{"compound": "hcp metallic lead", "method": "r2SCAN meta-GGA", "hyperbolic window width [eV]": 0.00, "mean interband ε″ (800–2500 nm)": 25}
{"compound": "Sc5Cu2Sb", "space_group": "I4/mcm, No. 140", "method": "r2SCAN meta-GGA", "hyperbolic window width [eV]": 0.00, "mean interband ε″ (800–2500 nm)": 38}
{"compound": "Ca2TiNbN4", "space_group": "P2/m, No. 10", "method": "r2SCAN meta-GGA", "hyperbolic window width [eV]": 0.00, "mean interband ε″ (800–2500 nm)": 0.73}
{"compound": "BaPdAgAu", "space_group": "R3m, No. 160", "method": "r2SCAN meta-GGA", "hyperbolic window width [eV]": 0.00, "mean interband ε″ (800–2500 nm)": 16}
{"compound": "Sc3Ni7Zn2", "space_group": "R-3m", "method": "r2SCAN meta-GGA", "hyperbolic window width [eV]": 0.00, "mean interband ε″ (800–2500 nm)": 60}
{"compound": "Fe2Pt3Au", "space_group": "P4/mmm, No. 123", "method": "r2SCAN meta-GGA", "hyperbolic window width [eV]": 0.00, "mean interband ε″ (800–2500 nm)": 28}
{"compound": "YNiGa4", "space_group": "Cmcm, No. 63", "method": "r2SCAN meta-GGA", "hyperbolic window width [eV]": 0.00, "mean interband ε″ (800–2500 nm)": 44}
{"compound": "La6TeSe3S2", "space_group": "C2/m, No. 12", "method": "r2SCAN+rVV10", "hyperbolic window width [eV]": 0.00, "mean interband ε″ (800–2500 nm)": 12}
{"compound": "SrMgAgAu2", "space_group": "I-4m2, No. 119", "method": "r2SCAN meta-GGA", "hyperbolic window width [eV]": 0.00, "mean interband ε″ (800–2500 nm)": 36}
{"compound": "Hf4SnC2P", "space_group": "P-6m2, No. 187", "method": "r2SCAN meta-GGA", "hyperbolic window width [eV]": 0.00, "mean interband ε″ (800–2500 nm)": 27}
{"compound": "Ca2Pd6Zn9", "space_group": "P6/mmm", "method": "r2SCAN meta-GGA", "hyperbolic window width [eV]": 0.00, "mean interband ε″ (800–2500 nm)": 31}
{"compound": "Ca2Pt3AgGa4", "space_group": "P-4m2, No. 115", "method": "r2SCAN meta-GGA", "hyperbolic window width [eV]": 0.00, "mean interband ε″ (800–2500 nm)": 47}
{"compound": "La2RhTl8", "space_group": "P4/mmm, No. 123", "method": "r2SCAN meta-GGA", "hyperbolic window width [eV]": 0.00, "mean interband ε″ (800–2500 nm)": 57}
{"compound": "LaRhPd2Ga4", "space_group": "R-3m, No. 166", "method": "r2SCAN meta-GGA", "hyperbolic window width [eV]": 0.00, "mean interband ε″ (800–2500 nm)": 35}
{"compound": "Pd7SnP2Te2", "space_group": "I4/mmm", "method": "r2SCAN meta-GGA", "hyperbolic window width [eV]": 0.42, "mean interband ε″ (800–2500 nm)": 38}
{"compound": "La4Pd3Sb8", "space_group": "P-4m2, No. 115", "method": "r2SCAN+rVV10", "hyperbolic window width [eV]": 0.00, "mean interband ε″ (800–2500 nm)": 32}